DFT results

At the r2SCAN level, RhZn2In (I4/mmm) shows an occupation n_5p per In atom of 2.7 and an occupied In 5p band center relative to the Fermi level of -4.22 eV.
At the r2SCAN level, AuF3 (R-3c, #167) shows a net spin moment of 0.00 μB/atom.